{"compound": "TaVC", "space_group": "P3m1", "method": "DFT (PBEsol)", "bulk elastic modulus [GPa]": 250}
{"compound": "willemite-II silicon nitride", "system": "Bi_Si center, 1 of 12 replaced", "method": "DFT-LDA", "remark": "doubtful: the moment doesn't fit the electron count, so bands are partly filled on this k-mesh", "total spin moment m_s of the cell [μ_B]": 0.849, "maximum spin magnetic moment on a single atom [μ_B]": 0.167}
{"compound": "Fe3InC", "space_group": "Pm-3m, cubic", "method": "DFT (PBE)", "magnetic moment per atom [Bohr magnetons per atom]": 0.66}
{"compound": "SrCu2As2", "space_group": "I4/mmm, tetragonal", "system": "Li_Cu center, 1 of 10 replaced", "method": "DFT-LDA", "remark": "doubtful: it includes the strain energy of another functional's geometry", "substitution energy [eV]": -1.06}
{"compound": "CsSnI2Cl", "space_group": "P4/mmm, tetragonal", "method": "DFT (PBEsol)", "formation energy per atom [eV atom⁻¹]": -1.22}
{"compound": "beta-cristobalite silica", "space_group": "I-42d, tetragonal", "system": "(110)-oriented surface, 7.1 Å thick film", "method": "r2SCAN meta-GGA", "conduction band minimum below the vacuum level [eV]": 4.34, "observed": "SiO2 (amorphous): electron affinity 0.9 eV (300 K, approximate)"}
{"compound": "LiGaSSe", "space_group": "Pmn21, orthorhombic", "system": "(100)-oriented surface, 7.8 Å thick film", "method": "DFT (PBEsol)", "VBM depth below vacuum [eV]": 5.96}
{"compound": "CuAu-ordered copper indium diselenide", "system": "neutral O_i center, 32-atom host supercell, chemical potentials taken from the elemental phases", "method": "r2SCAN meta-GGA", "formation energy E_f [eV]": -0.03}
{"compound": "cesium fluorosilicate", "space_group": "Fm-3m, cubic", "system": "neutral Cu_i center, 36-atom host supercell, chemical potentials taken from the elemental phases", "method": "DFT (PBEsol)", "formation energy E_f [eV]": 4.08}
{"compound": "InAlGa2P4", "space_group": "Cm, monoclinic", "system": "(010)-oriented surface, 9.9 Å thick film", "method": "DFT (PBE)", "mean NN distance [angstrom]": 2.382, "z_max − z_min of the slab's atomic positions [angstrom]": 8.562, "minimum interatomic distance [angstrom]": 2.317}
{"compound": "FeB-type hafnium monosilicide", "space_group": "Pnma, orthorhombic", "method": "SevenNet-l3i5 (machine-learned potential)", "formation energy per atom [eV atom⁻¹]": -0.83, "observed": "formation enthalpy -34 kcal/mol (298 K, listed as formation energy)"}
{"compound": "PdNiGe2", "space_group": "Pmm2, orthorhombic", "system": "(110)-oriented surface, 9.7 Å thick film", "method": "DFT (PBE)", "surface energy [J m⁻²]": 0.63}
{"compound": "TaNbN2", "space_group": "P-6m2", "method": "PET-OMAD-S (machine-learned potential)", "elastic stiffness constant C44 [GPa]": 184.1, "Voigt-Reuss-Hill Poisson ratio ν_VRH": 0.238, "longitudinal acoustic velocity (polycrystalline average) [km s⁻¹]": 6.927, "polycrystalline shear wave velocity [km s⁻¹]": 4.060, "elastic-constant Debye temperature T_D [K]": 609.1}
{"compound": "ordered NiGe0.625Si0.375", "space_group": "Pm, monoclinic", "method": "DFT (PBE)", "a-axis lattice constant [angstrom]": 5.313, "unit-cell parameter b [angstrom]": 3.445, "unit-cell parameter c [angstrom]": 11.50}
{"compound": "rock-salt ScN", "space_group": "Fm-3m", "system": "S substituting for N, 1 in 16", "method": "SevenNet-l3i5 (machine-learned potential)", "substitution energy [eV]": 0.79}
{"compound": "Co2NiSi6", "space_group": "P-3m1, trigonal", "system": "Ge_Si center (next to 3 Co, 1 Ni and 6 Si), Ge doping level: 16.7%", "method": "DFT (PBE)", "mean density of states in a window of roughly ±0.4 eV centred on E_F [states/eV per atom]": 0.265}